DFT results

Calculations on Pd_4 adsorbed on the (2×1) O/W(110) surface with 0.50 ML O in triply coordinated sites (lowest flat-lying form) with r2SCAN+rVV10 yield a shortest Pd-Pd internuclear distance in the cluster of 2.45 Å, a distance to the nearest surface O atom of 2.15 Å, a Q_Bader of the cluster of -0.69 e, a net Hirshfeld spin moment of the cluster of 0.0 μB and a cluster adhesion energy referenced to the unrelaxed gas-phase cluster in its supported shape (positive means bound) of 10.59 eV. With r2SCAN+rVV10, we obtain for a 6-atom Pd cluster on Pt(111) (lowest heaped or upright form) (remark: the program warned about an electronic state) a shortest Pd-Pd internuclear distance in the cluster of 2.55 Å, a distance to the nearest surface Pt atom of 2.56 Å, a Q_Bader of the cluster of 0.34 e, a net Hirshfeld spin moment of the cluster of 0.0 μB and a cluster adhesion energy referenced to the unrelaxed gas-phase cluster in its supported shape (positive means bound) of 12.16 eV.